DFT results

tetragonal BaTiO3 (P4mm), La on Ti's site
functional: HSE06
remark: the perfect host is probably unstable at 0 K
distance from the La atom to its nearest neighbour, O (charge +1): 2.25 Å
displacement of the La atom from the lattice site (charge +1): 0.22 Å